Calculated properties

Formula & Case & Theory & Remark & Energy of charge state q minus the mean energy of states q−1 and q+1 (q is never stable when positive) [eV] \\
\hline
amorphous InGaZnO4 of low density (5.24 g/cm³) & O vacancy (charge +1; the missing O was bonded to 1 In, 2 Ga and 1 Zn; nearest metals Ga at 1.8 Å, Ga at 1.9 Å, In at 2.7 Å, Zn at 2.9 Å and Zn at 3.7 Å) & HSE06 & not checked against measurements; a learned potential made the glass & 1.49 \\
amorphous Ga-Zn-O with Ga:Zn = 1:1 & O vacancy (charge +1; the missing O was bonded to 2 Ga and 1 Zn; nearest metals Ga at 1.8 Å, Zn at 2.0 Å, Ga at 2.7 Å, Ga at 3.5 Å and Ga at 3.6 Å) & HSE06 & not checked against measurements; a learned potential made the glass & 0.64 \\